DFT results

| Formula | Space group | Theory | Energy of formation [eV per atom] |
|---|---|---|---|
| Ru4Ni2Al3Ga3 | I4/mmm | HSE06 | -0.67 |